DFT results

Task: estimate the PBEsol result for Cd2Zn2SSe3 (space group R3m).
Answer: calculated widest band gap in the vicinity of the Fermi level 0.550 eV and calculated E_LUMO − E_HOMO 0.550 eV

Q: What does MACE-MPA-0 (machine-learned potential) give for K8Na4P2BiSb (space group Imm2, No. 44)?
A: The Hill shear modulus is 8.72 GPa, the isotropic Young's modulus in the Voigt–Reuss–Hill (VRH) scheme is 21.74 GPa, the frequency of the highest optical mode at Γ in the computed cell is 168.7 cm⁻¹, the enthalpy of mixing ΔH_mix from the P-6m2 end members K4Na2PSb and K4Na2PBi is 0.291 meV atom⁻¹, the νH is 0.246 and the longitudinal sound velocity vl (polycrystalline) is 3.304 km/s.

Q: What does r2SCAN give for the Sr-Pd-Bi compound SrPd2Bi (space group R-3m, No. 166)?
A: The unit-cell parameter a is 4.742 Å and the cell length c is 15.44 Å.

Q: What does HSE06 give for a (11-20)-oriented surface of Ag-Cu compound Ag3Cu (space group R-3m, No. 166) (12.7 Å thick film)?
A: The calculated energy gap is 0.00 eV.

Q: What does HISS give for a (001)-oriented surface of NaO3Cl (space group P213, No. 198) (9.9 Å thick film) (remark: doubtful: it includes the strain energy of another functional's geometry)?
A: The surface energy is 0.14 J/m².

Q: What does r2SCAN give for a neutral nickel monovacancy (V_Ni) (site 5 of 6) in Pt2Ni6Ge3Si5 (space group Pm, No. 6) (32-atom cell, μi = μi(pure element))?
A: The energy of formation is 1.65 eV.

Q: What does N12 give for a (010)-oriented surface of CdGePAs (space group Cc, No. 9) (12.4 Å thick film) (remark: doubtful: it includes the strain energy of another functional's geometry)?
A: The surface energy is 0.53 J/m².

Q: What does HSE06 give for a (110)-oriented surface of Sr-Tl compound SrTl (space group Pm-3m, No. 221) (14.2 Å thick film)?
A: The near-Fermi-level density of states (DOS, window half-width ≈ 0.2 eV) is 0.518 states/eV per atom.

Experiment gives Cu2GeS3 (Cc) a formation enthalpy of -226 kJ/mol (298 K, EMF).
Task: estimate the N12 result for Cu2GeS3 (space group Imm2, No. 44) (remark: doubtful: it includes the strain energy of another functional's geometry).
Answer: E_form -0.31 eV/atom

Q: What does HSE06 give for a (100)-oriented surface of SnSeTe (space group C2/m, No. 12) (17.5 Å thick film)?
A: The near-Fermi-level density of states (DOS, window half-width ≈ 0.2 eV) is 0.224 states/eV per atom.

Q: What does PBEsol give for a neutral selenium monovacancy (V_Se) in a sheet of Ta2Te2Se (30-atom cell, μi = μi(pure element))?
A: The energy of formation is 3.05 eV.

Q: What does PBEsol give for a (10-10)-oriented surface of Sc-Fe-Ga-Sn compound Sc3FeGa3Sn2 (space group P-62m, No. 189) (12.0 Å thick film)?
A: The near-Fermi-level density of states (DOS, window half-width ≈ 0.2 eV) is 0.602 states/eV per atom.

Q: What does HLE16 give for a (100)-oriented surface of Zr2N2O (space group I4/mmm, No. 139) (8.0 Å thick film)?
A: The ionization energy is 5.76 eV.

Task: estimate the PBEsol result for neutral antisite aluminum on the nickel sublattice (Al_Ni) (site 2 of 4) in Ni9Al2Ge (nickel aluminum germanide) (space group P4/mmm, No. 123) (48-atom supercell).
Answer: near-Fermi-level density of states (DOS, window half-width ≈ 0.4 eV) 0.872 states/eV per atom, total spin moment ms of the cell 0.002 Bohr magnetons and largest local spin magnetic moment μ_spin 0.000 Bohr magnetons

Task: estimate the r2SCAN result for HfZrSi2 (hafnium zirconium silicide) (space group P4/mmm, No. 123).
Answer: E_form -0.68 eV/atom

Q: What does rVV10 give for Ge2STe (space group Pmc21)?
A: The calculated lowest direct band-gap energy E_dir is 0.883 eV.

Q: What does SOGGA give for the (100) surface of Ba2CuGe2O7 (space group P-421m) (4.2 Å film) (remark: doubtful: it includes the strain energy of another functional's geometry)?
A: The surface energy is 0.73 J/m².

Task: estimate the PBEsol result for a neutral titanium monovacancy (V_Ti) (next to 5 C and 1 N) in Ti2NbC2N (space group I4mm, No. 107) (30-atom supercell).
Answer: near-Fermi-level density of states (DOS, window half-width ≈ 0.4 eV) 0.293 states/eV per atom

Task: estimate the PBEsol result for the (100) surface of HfVGe (space group P4/nmm) (14.6 Å film).
Answer: E_vac − EF 4.18 eV

Task: estimate the SG4 result for a (001)-oriented surface of Ta-Pt compound TaPt8 (space group I4/mmm, No. 139) (7.8 Å thick film) (remark: doubtful: it includes the strain energy of another functional's geometry).
Answer: surface energy 2.63 J/m²

Q: What does HSE06 give for a (111)-oriented surface of vacancy-ordered double perovskite Cs2ZrCl6 (12.0 Å thick film)?
A: The avg. NN distance rNN is 2.739 Å, the film thickness (nucleus to nucleus) is 9.031 Å and the smallest interatomic separation is 2.457 Å.

Task: estimate the SOGGA11 result for aluminum-site zinc (Zn_Al) (14-fold site) in Ir-Cu-Al compound IrCuAl2 (space group Cmme, No. 67) (on 1 of 24 sublattice sites).
Answer: near-Fermi-level density of states (DOS, window half-width ≈ 0.4 eV) 0.062 states/eV per atom

Q: What does HSE06 give for the (010) surface of MgPb2Sn2Se5 (space group Imm2) (12.0 Å film)?
A: The calculated energy gap is 1.14 eV.

Task: estimate the r2SCANh result for M'-type GdTaO4.
Answer: calculated widest band gap in the vicinity of the Fermi level 5.426 eV, calculated E_LUMO − E_HOMO 5.426 eV and largest local spin magnetic moment μ_spin 6.941 Bohr magnetons